{"formula": "ordered Sr0.5Ca0.5TiO3", "sg": "I-42m", "case": "(100) slab, slab thickness = 5.4 Å", "xc": "HSE", "calculated energy gap [eV]": 4.92}
{"formula": "Li4BaP2", "sg": "I41/amd", "case": "neutral Ba vacancy, 28-atom cell", "xc": "GGA-PBE", "total spin moment per cell [Bohr magnetons]": 2, "largest on-site spin moment [Bohr magnetons]": 0.347}
{"formula": "CuAsN2", "sg": "I-42d", "case": "(110) slab, slab thickness = 9.6 Å", "xc": "MACE-MPA-0 (machine-learned potential)", "surface energy [J/m²]": 0.42}
{"formula": "wurtzite AlP", "sg": "P63mc", "xc": "GGA-PBEsol", "length of lattice vector a [Å]": 3.862, "cell length c [Å]": 6.340}
{"formula": "GaAlNP", "sg": "P3m1", "case": "neutral N_{i} defect, 36-site supercell", "xc": "GGA-PBEsol", "total spin moment per cell [Bohr magnetons]": 0.992, "largest on-site spin moment [Bohr magnetons]": 0.262}
{"formula": "MoRuN2", "sg": "Pnnm", "xc": "PET-MAD-S 1.6 (machine-learned potential)", "V/N [Å³ per atom]": 9.9}
{"formula": "HfSn3S4Se4", "sg": "Pm", "case": "two-dimensional crystal, N = 2 layers", "xc": "HSE06@PBE", "remark": "doubtful", "ionization potential [eV]": 6.40}
{"formula": "CdCl2-type CdBr2", "sg": "R-3m", "case": "sheet, 2 layers", "xc": "PBE+D3", "ionization potential [eV]": 7.22}